DFT results

Li2Nb2Se3S (space group P3m1); DFT-HSE06; formation energy -1.30 eV/atom
hexagonal Ni2GeSb (space group P-6m2, #187); BLYP; formation energy -0.15 eV/atom
tetragonal Nb5Ru3 (space group P4/mmm, #123); DFT-HSE06 (remark: doubtful: it includes the strain energy of another functional's geometry); formation energy -0.29 eV/atom
cubic Fr2LuInI6 (space group Fm-3m, #225); SOGGA11; formation energy -1.22 eV/atom
monoclinic Mg2CdTeSe2 (space group Cc, #9); TM; formation energy -0.88 eV/atom
tetragonal Na2YGaS4 (space group I-4, #82); DFT-PBEsol (remark: doubtful: it relaxed to a cell whose proportions differ from the given one's by over 8%); formation energy -1.25 eV/atom
tetragonal PtPdAgSi (space group P4mm, #99); MS-PBEl; formation energy -0.41 eV/atom
tetragonal BaMg2AgAl (space group I4mm, #107); PET-OMat-S (machine-learned potential); formation energy -0.16 eV/atom